DFT results

LaMg2Pt (Cmcm, No. 63); r2SCAN; resistivity times mean free path along worst axis 41.0 ×10⁻¹⁶ Ω m²
CsCuRu2O8 (R-3, No. 148); r²SCAN+U; mean Bader charge (Cs) 0.92 e; mean Bader charge (Cu) 1.19 e; mean Bader charge (Ru) 2.20 e; mean Bader charge (O) -0.81 e
TlIn2PaCl8 (P2/m, No. 10); r²SCAN+rVV10; hole mass (at 3° from the normal to the ab plane) 3.1 m_e; hole mass (along b) 5.7 m_e; hole mass (at 3° from a) 20 m_e
K2SrCu3F12 (R-3m, No. 166); r2SCAN; electrons per atom (filled shells, K 3p) 6.0; band centre from the Fermi level (filled shells, K 3p) -11.53 eV; electrons per atom (filled shells, Cu 3d) 8.8; band centre from the Fermi level (filled shells, Cu 3d) -3.84 eV; electrons per atom (filled shells, F 2p) 5.7; band centre from the Fermi level (filled shells, F 2p) -3.60 eV
C30H32Cl2Cu2N6O2S2 (C2/m, No. 12); r²SCAN+rVV10; electrons per atom (filled shells, N 2p) 3.1; band centre from the valence band top (filled shells, N 2p) -6.10 eV; electrons per atom (filled shells, H 1s) 0.6; band centre from the valence band top (filled shells, H 1s) -7.27 eV; electrons per atom (filled shells, Cu 3d) 9.7; band centre from the valence band top (filled shells, Cu 3d) -0.78 eV
GdHBrCl (P-3m1, No. 164); r²SCAN+rVV10; hole mass (in the ab plane) 2.0 m_e; hole mass (along c) 2.0 m_e
AgPdO2 (Pmmm); r2SCAN; interband ε2 (3 eV) 3.6; interband ε2 (5 eV) 6.6
La2CdSi2 (P4/mbm); r2SCAN; formation energy -0.70 eV per atom
Sm3Ru (Pnma, No. 62); r2SCAN; states at the Fermi level per eV per atom of its element (Sm 5d) 0.79; states at the Fermi level per eV per atom of its element (Ru 4d) 0.38
Li6Np2O7 (P-1, No. 2); r2SCAN; electron density of states mass 13 m_e; effective density of conduction states at 300 K 1.2e+21 per cm³; distance to the next conduction band of its spin 0.09 eV; hole mass 32 m_e; hole density of states mass 19 m_e; effective density of valence states at 300 K 2.1e+21 per cm³
Hf2TaNi (P4/mmm, No. 123); r2SCAN; interband ε2 (0.5 eV) 70; interband ε2 (0.75 eV) 65; interband ε2 (1 eV) 48; interband ε2 (1.25 eV) 46; interband ε2 (1.5 eV) 41; interband ε2 (2 eV) 27
Ag3RhF6 (P21/c, No. 14); r2SCAN; volume 14.1 Å³ per atom